First-principles data

compound & space group & method & density of states at the Fermi energy [per eV per atom] \\
\hline
B1 S2 Zr3 & C2/m, #12 & r²SCAN & 0.25 \\